DFT results

Cl8 Fe1 Mn3 (C2/m, No. 12); r²SCAN+U+rVV10; electron band mass 4.80 mₑ
pentavanadium octasulfide (V₅S₈) (P1̄, No. 2); r²SCAN; heat of formation -1.17 eV per atom
Al2 Ba2 Sn5 (P4/mmm, No. 123); r²SCAN; perceptual lightness L* 87; a* value 0.00; b* value 5; chroma C* 5
Am5 Li1 Se8 (I4̄, No. 82); r²SCAN; magnetisation μ0M 1.02 T; spin polarization ratio at the Fermi level 100 %